[HSE] cubic ordered In0.25Al0.75As (space group P-43m, #215), Mo-on-In substitution, an ordered alloy: distance from the Mo atom to its nearest neighbour, As (charge +1) = 2.48 Å, displacement of the Mo atom from the lattice site (charge +1) = 0.02 Å, distance from the Mo atom to its nearest neighbour, As (charge 0) = 2.52 Å, displacement of the Mo atom from the lattice site (charge 0) = 0.09 Å